Computed values

Cd₂OS (No. 156) by HSE06 -> theoretical smallest valence-to-conduction band separation at the same k-point 0.52 eV, theoretical band gap including spin-orbit coupling 0.50 eV, theoretical direct band gap with SOC 0.50 eV